Calculated properties

At the DFT (r2SCAN) level, IrPtZnAl (P4mm) shows a N(E_F) including spin-orbit coupling of 0.20 per eV per atom and an E_coh with spin-orbit coupling of 4.89 eV/atom.